r²SCAN gives Al₄RuY₂Ge₂ (I4/mmm) a DOS(EF) of 0.37 per eV per atom.
r2SCAN+U shifted to the HSE06 gap gives Fe10O11 (P-1) a refractive index at 589 nm for light polarized at 38° to a of 2.33, a principal index of refraction at λ = 589 nm with vibration direction 43° from c of 2.83 and a n(589 nm) at 41° from the b axis of 3.01.
r2SCAN+rVV10 gives NiTaSe₃ (P2₁/m) a free-carrier plasma frequency of 2.20 eV, a root-mean-square Fermi velocity of 3.17 ×10⁵ m/s, a λ × ρ0 of 32.8 ×10⁻¹⁶ Ω m², a minimum plasma energy ħω_p of 1.39 eV, a maximum plasma energy ħω_p of 3.00 eV and a product of bulk resistivity and mean free path (ρ0λ) along the optimal axis of 18.1 ×10⁻¹⁶ Ω m².
r²SCAN gives AlP (P4₂/mnm) an EFG Vzz (Al) of 0.75 ×10²¹ V/m², a (Vxx − Vyy)/Vzz at the Al site of 0.33, a magnitude of e²qQ/h at the Al site of 2.64 MHz, a frequency of the uppermost Al NQR line of 0.776 MHz, an EFG Vzz (P) of -0.09 ×10²¹ V/m² and a (Vxx − Vyy)/Vzz at the P site of 0.08.
r²SCAN predicts that NbVWRu (F-43m) has a reflectance at a wavelength of 450 nm of 63 %, a reflectance at a wavelength of 550 nm of 60 %, a reflectance at a wavelength of 633 nm of 63 % and a reflectance at a wavelength of 650 nm of 65 %.
r²SCAN gives Rh₂Sr₂P (C2/c) a Rh 4d orbital occupancy per atom of 8.7, an occupied Rh 4d band centre relative to EF of -2.34 eV, a P 3p orbital occupancy per atom of 3.8 and an occupied P 3p band centre relative to EF of -4.33 eV.
r²SCAN predicts that ErP₃O₉ (Cc) has a m* of holes at 8° from the c-axis of 4.6 m_e, a hole effective mass at 8° from the a* axis of 7.5 m_e and a b-axis hole effective mass of 21 m_e.
r²SCAN predicts that Cu₅MnSc₆ (Immm) has a mean atomic volume of 17.4 Å^3/atom.